1. NbSi2 [No. 151], point defect Ni_{Si}, 1 in 18: GGA-PBEsol (remark: doubtful: the average over energy may be far from the value at the Fermi level itself, and can even change the other way) average DOS within approximately ±0.4 eV of the Fermi level 0.373 states/eV per atom